Calculated properties

Formula  Space group  Case  Functional  Remark  Result
Ge3Sn6C  R3m  at a pressure of 3 GPa  PBEsol  -  wavenumber of the lowest-lying optical phonon at the Brillouin zone centre (negative if imaginary) 20.20 cm⁻¹
ordered BBr0.5I2.5  Pm  at a pressure of 8 GPa  optB88-vdW  -  wavenumber of the lowest-lying optical phonon at the Brillouin zone centre (negative if imaginary) 58.09 cm⁻¹
magnesium rhodium antimonide MgRhSb  F-43m  -  LDA  -  wavenumber of the lowest-lying optical phonon at the Brillouin zone centre (negative if imaginary) 175.2 cm⁻¹
intermetallic Ta4NiAl  I422  -  HSE06  -  wavenumber of the lowest-lying optical phonon at the Brillouin zone centre (negative if imaginary) 58.12 cm⁻¹
K2Sr2AsP  P-4m2  on the lattice of K2Ba2AsP  PBEsol  -  wavenumber of the lowest-lying optical phonon at the Brillouin zone centre (negative if imaginary) 54.13 cm⁻¹
tetragonal ZrO2  -  under biaxial strain of +2% in the (100) plane  PBEsol  -  wavenumber of the lowest-lying optical phonon at the Brillouin zone centre (negative if imaginary) -36.00 cm⁻¹
anatase TiO2  -  -  PBEsol  doubtful: the differences between the cells may be largely numerical noise or rounding  wavenumber of the lowest-lying optical phonon at the Brillouin zone centre (negative if imaginary) 134.3 cm⁻¹
intermetallic HfTi5Mo2Ga4  C2/m  -  PBEsol  -  wavenumber of the lowest-lying optical phonon at the Brillouin zone centre (negative if imaginary) 80.58 cm⁻¹
Ga4GeP2Se  I-42m  -  r2SCAN  -  wavenumber of the lowest-lying optical phonon at the Brillouin zone centre (negative if imaginary) 87.80 cm⁻¹
4H hexagonal Ag  -  under biaxial strain of -2% in the (0001) plane  r2SCAN  -  wavenumber of the lowest-lying optical phonon at the Brillouin zone centre (negative if imaginary) 45.73 cm⁻¹
hafnium tungsten carbide HfW2C3  P-3m1  -  PBEsol  -  wavenumber of the lowest-lying optical phonon at the Brillouin zone centre (negative if imaginary) 73.44 cm⁻¹
bismuth tantalum oxide BiTaO4  I4_1/a  -  r2SCAN  -  wavenumber of the lowest-lying optical phonon at the Brillouin zone centre (negative if imaginary) 59.86 cm⁻¹
fluorite-type PtSn2  Fm-3m  +2.4% biaxial strain in the (110) plane, other dimensions held  optB88-vdW  -  wavenumber of the lowest-lying optical phonon at the Brillouin zone centre (negative if imaginary) 93.72 cm⁻¹
lanthanum silver molybdenum oxide LaAgMo2O8  I-4  at a pressure of 5 GPa  r2SCAN  -  wavenumber of the lowest-lying optical phonon at the Brillouin zone centre (negative if imaginary) 81.89 cm⁻¹; relative permittivity ε_r (electronic contribution, averaged over directions) 4.743; mean long-wavelength refractive index 2.178; signed birefringence (n_ε − n_ω) -0.042
AlHfPd2  P4/mmm  -  MACE-MPA-0 (machine-learned potential)  -  wavenumber of the lowest-lying optical phonon at the Brillouin zone centre (negative if imaginary) 73.49 cm⁻¹
Al3Ga2Sb2As3  Cm  +1% biaxial strain in (001), no Poisson relaxation  r2SCAN  -  wavenumber of the lowest-lying optical phonon at the Brillouin zone centre (negative if imaginary) 57.89 cm⁻¹
Ba3HgN2O  P4/mmm  -  SevenNet-0 (machine-learned potential)  -  wavenumber of the lowest-lying optical phonon at the Brillouin zone centre (negative if imaginary) -45.94 cm⁻¹
Mg3Ti2  R-3m  -  r2SCAN  -  wavenumber of the lowest-lying optical phonon at the Brillouin zone centre (negative if imaginary) 70.13 cm⁻¹
Sn4ZnS2Se3  Imm2  at the lattice parameters of Cd4ZnS2Se3  PET-OMat-S (machine-learned potential)  -  wavenumber of the lowest-lying optical phonon at the Brillouin zone centre (negative if imaginary) 20.06 cm⁻¹
Sr2CdAsSb  Cmc2_1  under biaxial strain of +1% in the (010) plane  HSE06  -  wavenumber of the lowest-lying optical phonon at the Brillouin zone centre (negative if imaginary) 51.23 cm⁻¹
Li2CdSiSe4  I-42m  -  r2SCAN  -  wavenumber of the lowest-lying optical phonon at the Brillouin zone centre (negative if imaginary) 57.63 cm⁻¹
intermetallic Nb2MoZn  P4/mmm  uniaxial [110] strain of -2.25%, laterally clamped  r2SCAN  -  wavenumber of the lowest-lying optical phonon at the Brillouin zone centre (negative if imaginary) 138.2 cm⁻¹
lead germanide Pb3Ge5  R3m  -  PET-MAD-S 1.6 (machine-learned potential)  -  wavenumber of the lowest-lying optical phonon at the Brillouin zone centre (negative if imaginary) 20.84 cm⁻¹
barium lanthanum cobalt selenide BaLaCoSe4  I4mm  -  r2SCAN  -  wavenumber of the lowest-lying optical phonon at the Brillouin zone centre (negative if imaginary) 49.09 cm⁻¹